Calculated properties

RPBE//r2SCAN+rVV10 gives a neutral Ga atom on In's site in clean InN(0001)-2×2 with In adatoms (1.30 nm² cell) (remark: r2SCAN+rVV10 missed its lab check) a segregation energy from the fifth atomic layer to the top atomic layer (a site that bears an adatom) (negative if favourable) of 0.00 eV.